At the r2SCAN meta-GGA level, Tm(SO₄)(OH) in P2₁/c, No. 14 shows a hole mass (at 4° from a) of 5.5 m_e, a hole mass (along b) of 6.3 m_e and a hole mass (at 4° from the normal to the ab plane) of 15 m_e.